DFT results

a shorted capacitor of tetragonal (P4mm) BaTiO3 (001) between RuO2-ended SrRuO3(001) electrodes, 17 cation planes thick, ending in BaO, at -1% biaxial strain, cubic perovskite SrRuO3 strained to fit the film, abrupt single-domain model / PBEsol on r2SCAN+rVV10 geometries (remark: not checked against measurements; sensitive to spin; a band edge is near the Fermi level in r2SCAN+rVV10, so carriers may spill into the film) / Ez in the film (+z along the out-of-plane polarization) -2.7 MV/cm
a shorted capacitor of monoclinic (P21/c) Hf0.5Zr0.5O2 (001) between Mo(110) electrodes, 8 cation planes thick, ordered alloy, clamped to the polar phase's lattice, twofold axis a along the polar phase's long axis, bcc Mo strained to fit the film, abrupt single-domain model / RPBE on r2SCAN+rVV10 geometries (remark: not checked against measurements) / abs(Ez) in the film 0.2 MV/cm
short-circuited IrAl(110)/wurtzite AlN(0001)/IrAl(110) capacitor, thickness = 8 cation planes, misfit strain applied to the CsCl-type IrAl electrodes, abrupt interfaces and a single domain assumed / PBEsol on r2SCAN+rVV10 geometries (remark: not checked against measurements; the electrode is strained by up to 5.8%; sensitive to the k-mesh) / Ez in the film (+z along the out-of-plane polarization) 0.1 MV/cm
a shorted capacitor of wurtzite Al0.67Sc0.33N (0001) between Al(111) electrodes, 8 cation planes thick, ordered alloy with zigzag chains of the rarer cation, fcc Al strained to fit the film, abrupt single-domain model, with 1/3 F added for each outermost cation at its top interface, polarized away from the top interface / TASK on r2SCAN+rVV10 geometries (remark: not checked against measurements; an electrode reconstructed) / Ez in the film (+z along the out-of-plane polarization) -4.3 MV/cm
wurtzite Al₀.₆₇Sc₀.₃₃N(0001) capacitor with short-circuited Pt(111) electrodes, 8 cation planes thick, ordered alloy with zigzag chains of the rarer cation, fcc Pt strained to fit the film, abrupt single-domain model, with 2/3 N added for each outermost cation at its top interface, polarized toward the top interface / RPBE on r2SCAN+rVV10 geometries (remark: not checked against measurements) / Ez in the film (+z along the out-of-plane polarization) 2.1 MV/cm
wurtzite AlN(0001) capacitor with short-circuited Rh(001) electrodes, 8 cation layers thick, fcc Rh strained to match the film, abrupt interfaces, single domain / PBEsol on r2SCAN+rVV10 geometries (remark: not checked against measurements) / Ez in the film (+z along the out-of-plane polarization) -0.4 MV/cm
Ag(001)/P4mm-KNbO₃(001)/Ag(001) junction in short circuit, 16 cation layers, NbO₂-terminated bottom and KO-terminated top, fcc Ag strained to match the film, abrupt interfaces, single domain, polarization up after spontaneous reversal from down / RPBE on r2SCAN+rVV10 geometries (remark: not checked against measurements; sensitive to the k-mesh; carriers spilled into the film in r2SCAN+rVV10, so barriers and fields reflect a pinned band edge, not the interface) / Ez in the film (+z along the out-of-plane polarization) 3.6 MV/cm
polar Pca2_1 HfO₂(001) slab between the (111) faces of two platinum electrodes shorted together, 8 cation layers, mismatch taken up by straining the fcc Pt, abrupt interfaces, no domain walls, P = 0 taken at cubic fluorite / TASK on r2SCAN+rVV10 geometries (remark: not checked against measurements; the electrode is strained by up to 6.2%; an electrode reconstructed) / Ez in the film (+z along the out-of-plane polarization) 1.6 MV/cm
Pt(001)/P4mm-PbTiO₃(001)/Pt(001) junction in short circuit, 17 cation planes thick, ending in PbO, fcc Pt strained to fit the film, single domain, with Ba in place of all the outermost cations at its top interface, polarized toward the top interface / RPBE on r2SCAN+rVV10 geometries (remark: not checked against measurements; carriers spilled into the film in r2SCAN+rVV10, so barriers and fields reflect a pinned band edge, not the interface) / Ez in the film (+z along the out-of-plane polarization) -3.5 MV/cm
a shorted capacitor of polar (Pca21) ZrO2 (001) between Al(111) electrodes, 8 cation planes thick, fcc Al strained to fit the film, abrupt single-domain model, polarization counted from cubic fluorite / LDA on r2SCAN+rVV10 geometries (remark: not checked against measurements; the electrode is strained by up to 6.5%) / Ez in the film (+z along the out-of-plane polarization) 0.5 MV/cm
polar orthorhombic Hf₀.₅Zr₀.₅O₂(001) thin film (space group Pca2_1) with tantalum (001) top and bottom electrodes shorted together, 8 cation layers, ordered cation arrangement, mismatch taken up by straining the bcc Ta, abrupt interfaces, no domain walls, P = 0 taken at cubic fluorite / PBEsol on r2SCAN+rVV10 geometries (remark: not checked against measurements) / Ez in the film (+z along the out-of-plane polarization) -1.8 MV/cm
Ir(001)/P4mm-BaTiO₃(001)/Ir(001) junction in short circuit, 16 cation planes thick, ending in TiO2 below and BaO above, fcc Ir strained to fit the film, abrupt single-domain model, polarized toward the top interface / PBEsol on r2SCAN+rVV10 geometries (remark: not checked against measurements) / Ez in the film (+z along the out-of-plane polarization) 1.5 MV/cm
polar Pca2_1 Hf₀.₅Zr₀.₅O₂(001) slab between the (110) faces of two tungsten electrodes shorted together, 8 cation planes thick, ordered alloy, bcc W strained to fit the film, abrupt single-domain model, polarization counted from cubic fluorite, with Nb in place of all the outermost cations and 1/2 O added for each outermost cation at its top interface, polarized away from the top interface / RPBE on r2SCAN+rVV10 geometries (remark: not checked against measurements) / Ez in the film (+z along the out-of-plane polarization) 0.9 MV/cm
a shorted capacitor of tetragonal (P4mm) BaTiO3 (001) between Pt(001) electrodes, 9 cation planes thick, ending in BaO, fcc Pt strained to fit the film, abrupt single-domain model / PBEsol on r2SCAN+rVV10 geometries (remark: not checked against measurements; the film is so thin that its interfaces distort its middle) / Ez in the film (+z along the out-of-plane polarization) 1.4 MV/cm
Pca2_1 Hf₀.₅Zr₀.₅O₂(001) ferroelectric capacitor with NbN(110) top and bottom electrodes in short circuit, NaCl-type NbN strained onto a cation-ordered film of 8 cation planes, sharp-interface monodomain model, polarization relative to the cubic CaF₂-type structure / PBEsol on r2SCAN+rVV10 geometries (remark: not checked against measurements) / Ez in the film (+z along the out-of-plane polarization) -6.9 MV/cm
polar Pca2_1 Hf₀.₅Zr₀.₅O₂(111) slab between the (0001) faces of two ruthenium electrodes shorted together, 6 cation planes thick, ordered alloy, hcp Ru strained to fit the film, abrupt single-domain model, polarization counted from cubic fluorite, with Al in place of all the outermost cations and 1/2 O removed for each outermost cation at its top interface, polarized away from the top interface / RPBE on r2SCAN+rVV10 geometries (remark: not checked against measurements) / Ez in the film (+z along the out-of-plane polarization) 0.2 MV/cm
polar Pca2_1 ZrO₂(001) slab between the (111) faces of two iridium electrodes shorted together, 8 cation layers, mismatch taken up by straining the fcc Ir, abrupt interfaces, no domain walls, P = 0 taken at cubic fluorite / r2SCAN+rVV10 (remark: not checked against measurements; the electrode is strained by up to 6.2%) / Ez in the film (+z along the out-of-plane polarization) -1.7 MV/cm
a shorted capacitor of wurtzite AlN (0001) between B-ended TiB2(0001) electrodes, 8 cation planes thick, AlB2-type TiB2 strained to fit the film, abrupt single-domain model / self-consistent HSE06 on r2SCAN+rVV10 geometries (remark: not checked against measurements; a hybrid is unreliable in the metal) / Ez in the film (+z along the out-of-plane polarization) 6.5 MV/cm
ZrB₂(0001)/w-Al₀.₆₇Sc₀.₃₃N(0001)/ZrB₂(0001) junction in short circuit with Zr termination of both electrodes, single-domain ordered alloy film of 8 cation planes, less abundant cation in zigzag chains, atomically sharp contacts to AlB₂-type ZrB₂ strained to the film / PBEsol in Quantum ESPRESSO on r2SCAN+rVV10 geometries (remark: not checked against measurements; carriers spilled into the film in r2SCAN+rVV10, so barriers and fields reflect a pinned band edge, not the interface) / Ez in the film (+z along the out-of-plane polarization) 7.7 MV/cm
wurtzite-phase AlN(0001) capacitor with SrO-terminated SrMoO₃(001) top and bottom electrodes shorted together, 8 cation planes thick, cubic perovskite SrMoO3 strained to fit the film, single domain / LDA on r2SCAN+rVV10 geometries (remark: not checked against measurements; an electrode reconstructed; an interface reacted; sensitive to spin) / Ez in the film (+z along the out-of-plane polarization) -19.1 MV/cm
hexagonal wurtzite GaN(0001) slab between the Ti-terminated (111) surfaces of two TiN electrodes shorted together, monodomain ferroelectric 8 cation layers thick, rocksalt-structured TiN strained to be commensurate with it, sharp interfaces / r2SCAN+rVV10 (remark: not checked against measurements; the electrode is strained by up to 6.6%; carriers spilled into the film in r2SCAN+rVV10, so barriers and fields reflect a pinned band edge, not the interface) / Ez in the film (+z along the out-of-plane polarization) 4.4 MV/cm
a shorted capacitor of polar (Pca21) Hf0.5Zr0.5O2 (001) between TaN(001) electrodes, 8 cation planes thick, ordered alloy, rock-salt TaN strained to fit the film, abrupt single-domain model, polarization counted from cubic fluorite / PBEsol on r2SCAN+rVV10 geometries (remark: not checked against measurements; the electrode is strained by up to 6.9%) / Ez in the film (+z along the out-of-plane polarization) -1.5 MV/cm
Pd(001)/P4mm-KNbO₃(001)/Pd(001) junction in short circuit, 16 cation planes thick, ending in NbO2 below and KO above, fcc Pd strained to fit the film, abrupt single-domain model, polarized toward the top interface / TASK on r2SCAN+rVV10 geometries (remark: not checked against measurements; carriers spilled into the film in r2SCAN+rVV10, so barriers and fields reflect a pinned band edge, not the interface) / Ez in the film (+z along the out-of-plane polarization) 1.9 MV/cm
wurtzite Al₀.₆₇Sc₀.₃₃N(0001) capacitor with short-circuited Cu(111) electrodes, 8 cation layers, ordered zigzag chains of the minority cation, mismatch taken up by straining the fcc Cu, abrupt interfaces, no domain walls / LDA on r2SCAN+rVV10 geometries (remark: not checked against measurements) / Ez in the film (+z along the out-of-plane polarization) -1.7 MV/cm
hexagonal wurtzite Al₀.₇₅Sc₀.₂₅N(0001) slab between the Zr-terminated (111) surfaces of two ZrN electrodes shorted together, single-domain film of 8 cation layers, zigzag-chain ordering of the minority cation, abrupt interfaces, rocksalt ZrN coherently strained to the film / TASK on r2SCAN+rVV10 geometries (remark: not checked against measurements; a band edge is near the Fermi level in r2SCAN+rVV10, so carriers may spill into the film) / Ez in the film (+z along the out-of-plane polarization) 7.9 MV/cm
(001)-oriented polar orthorhombic ZrO₂ (space group Pca2_1) between short-circuited tungsten-terminated WN(0001) electrodes, 8 cation layers, mismatch taken up by straining the NiAs-type WN, abrupt interfaces, no domain walls, P = 0 taken at cubic fluorite / TASK on r2SCAN+rVV10 geometries (remark: not checked against measurements; the electrode is strained by up to 6.8%) / Ez in the film (+z along the out-of-plane polarization) 0.0 MV/cm
PbTiO₃(001) thin-film capacitor (polar tetragonal P4mm phase) with Ir-terminated IrAl(001) electrodes at zero bias (short circuit), 16 cation planes thick, ending in TiO2 below and PbO above, CsCl-type IrAl strained to fit the film, abrupt single-domain model, polarized away from the top interface / r2SCAN+rVV10 (remark: not checked against measurements; the electrode is strained by up to 8.3%; carriers spilled into the film in r2SCAN+rVV10, so barriers and fields reflect a pinned band edge, not the interface) / Ez in the film (+z along the out-of-plane polarization) -2.9 MV/cm
wurtzite AlN(0001) capacitor with short-circuited Cr(110) electrodes, 8 cation layers, mismatch taken up by straining the bcc Cr, abrupt interfaces, no domain walls / RPBE on r2SCAN+rVV10 geometries (remark: not checked against measurements) / Ez in the film (+z along the out-of-plane polarization) 4.4 MV/cm
a shorted capacitor of tetragonal (P4mm) KNbO3 (001) between Rh(001) electrodes, 17 cation planes thick, ending in KO, fcc Rh strained to fit the film, abrupt single-domain model / PBEsol on r2SCAN+rVV10 geometries (remark: not checked against measurements; a band edge is near the Fermi level in r2SCAN+rVV10, so carriers may spill into the film) / Ez in the film (+z along the out-of-plane polarization) -1.8 MV/cm
Pca2_1 ZrO₂(001) ferroelectric capacitor with IrAl(110) top and bottom electrodes in short circuit, 8 cation layers, mismatch taken up by straining the CsCl-type IrAl, abrupt interfaces, no domain walls, P = 0 taken at cubic fluorite / r2SCAN+rVV10 (remark: not checked against measurements; sensitive to the k-mesh) / Ez in the film (+z along the out-of-plane polarization) 0.7 MV/cm
a shorted capacitor of tetragonal (P4mm) BaTiO3 (001) between Al(001) electrodes, 16 cation planes thick, ending in TiO2 below and BaO above, fcc Al strained to fit the film, abrupt single-domain model, polarized away from the top interface / TASK on r2SCAN+rVV10 geometries (remark: not checked against measurements; an electrode reconstructed; carriers spilled into the film in r2SCAN+rVV10, so barriers and fields reflect a pinned band edge, not the interface) / Ez in the film (+z along the out-of-plane polarization) 0.9 MV/cm
(111)-oriented polar orthorhombic Hf₀.₅Zr₀.₅O₂ (space group Pca2_1) between short-circuited tungsten-terminated WN(0001) electrodes, monodomain ordered-alloy ferroelectric 6 cation layers thick, NiAs-type WN constrained to its in-plane lattice, abrupt interfaces, polarization with respect to Fm-3m fluorite / LDA on r2SCAN+rVV10 geometries (remark: not checked against measurements) / Ez in the film (+z along the out-of-plane polarization) 3.8 MV/cm